DFT results

[MACE-MPA-0 (machine-learned potential)] rhombohedral ordered NiGe0.25Si0.75 [R3], under biaxial strain of -0.5% in the (11-20) plane: volume per atom = 11.6 Å^3/atom
[PET-OMat-S (machine-learned potential)] hexagonal intermetallic CaZrCo10 [P6/mmm]: bulk modulus K = 137 GPa
[rVV10] TaNbS4 [P-6m2], +1.6% biaxial strain in the (0001) plane: minimum optical phonon frequency ω_min at the Γ point (imaginary modes negative) = 29.30 1/cm
[PET-MAD-S 1.6 (machine-learned potential)] monoclinic ordered Sc0.5Al1.5BN3 [Cm]: volume per atom = 10.2 Å^3/atom
[DFT-r2SCAN] ordered In0.75Ga0.25Se0.75S0.25, two-dimensional structure, +2.4% in-plane biaxial strain: reciprocal of the direction-averaged inverse hole effective mass = 2.552 m_e
[DFT (LDA)] tetragonal yttrium scandium indium nitride YScInN3 [I4mm] (remark: doubtful): electron band mass = 0.26 m_e
[GLLB-SC] monoclinic ordered Hg0.5Zn0.5S [Cm], under biaxial strain of +0.8% in the (001) plane: reciprocal of the direction-averaged inverse hole effective mass = 0.298 m_e
[MACE-MPA-0 (machine-learned potential)] monoclinic SnPbSTe [P2/m]: volume per atom = 30.1 Å^3/atom